an As vacancy in the interfacial region of pseudomorphic Al$_{0.25}$Ga$_{0.75}$As on GaAs(001) (distance from interface 1 into GaAs = 3.5 Å, 4 bonds to Ga) was studied in HSE06 hybrid DFT (remark: one site in one model; a metastable level; this method missed its lab check), where its E$_{t}$ − E$_{v}$ (+3/+2), GaAs equals 0.09 eV, its (+3/+2) charge transition level below the CBM of GaAs equals 1.16 eV, its E$_{t}$ − E$_{v}$ (+3/+2), Al$_{0.25}$Ga$_{0.75}$As equals 0.23 eV, its (+3/+2) charge transition level below the CBM of Al$_{0.25}$Ga$_{0.75}$As equals 1.34 eV, its E$_{t}$ − E$_{v}$ (+1/0), GaAs equals 0.75 eV and its (+1/0) charge transition level below the CBM of GaAs equals 0.50 eV.

Interstitial B in diamond-cubic Ge (space group Fd-3m) (charge -1, no free-carrier scattering, 1e20 defects/cm³, 300 K, relaxation-time approximation) was studied in r2SCAN + T-matrix and Boltzmann transport (remark: this method missed its lab check on dopants that give free carriers; rough, as its electronic state depends on the k-points), where its frequency up to which the spectral thermal conductivity integrates to 50% of κ$_{lat}$ equals 0.93 THz and its phonon mean free path at 50% cumulative thermal conductivity equals 690 nm.

Within r2SCAN with a full core hole, an O atom (neighbours Zn at 1.90 Å (which has 3 O), Zn at 1.92 Å (4 O), Zn at 2.01 Å (4 O), Zn at 2.04 Å (4 O); 2.4 Å from the defect) at an O vacancy (charge +2; the missing O was bonded to 4 Zn; nearest metals Zn at 1.9 Å, Zn at 2.3 Å, Zn at 2.3 Å, Zn at 2.6 Å and Zn at 3.1 Å) in amorphous In-Zn oxide (In:Zn = 1:5) (1 eV broadening, energy scale calibrated to ZnO's measured peak) (remark: not checked against measurements; a learned potential made the glass) is found to have a cross section at the 1st of 3 maxima in the O K-edge NEXAFS spectrum of 0.93 Mb, a σ$_{abs}$ at O K-edge peak 2 of 3 of 0.75 Mb and a σ$_{peak}$ (O K-edge XAS, peak 3 of 3) of 0.56 Mb.

A Ga atom (with a share of the trapped electrons; neighbours O at 1.86, 1.92 and 1.96 Å; nearest metal Ga at 2.48 Å; 1.73 Å from the defect) at an O vacancy (charge 0; the missing O was bonded to 3 Ga; nearest metals Ga at 1.4 Å, Ga at 1.7 Å, Ga at 2.4 Å, Zn at 3.4 Å and Zn at 3.7 Å) in Ga-Zn-O in the amorphous phase (Ga:Zn at. ratio 1:2) was studied in HSE06 ΔSCF on r2SCAN geometries (remark: not checked against measurements; a learned potential made the glass; includes a lasting rearrangement of the glass), where its Ga 2p binding energy relative to the average for gallium in the defect-free film equals -0.04 eV.